First-principles data

| Crystal | Case | Method | Remark | Log10 of the reaction probability per collision (250 °C) |
|---|---|---|---|---|
| dried amorphous SiO₂ surface exposing strained Si sites (free OH density 1.4 nm⁻²) | reaction MoOCl4 → MoOCl3* + Cl*, 10 Pa gas pressure, 1.45 nm² cell | transition-state theory on ωB97M-V//r²SCAN+rVV10 | r2SCAN+rVV10 missed its lab check on sticking probabilities; a higher saddle may lie on the way; an upper limit; no saddle was found; one patch of a glass that a learned potential made; the slab has a lower form | 0.0 |